At the DFT (PBEsol) level, a sheet of TiSn2S6 (+1.5% biaxial strain in its plane) shows an average nearest-neighbor distance of 2.502 angstrom, a thickness t measured between outermost atomic centres of 2.923 angstrom, a minimum first-shell distance around Ti of 2.453 angstrom and a longest Ti bond length in the first coordination shell of 2.478 angstrom.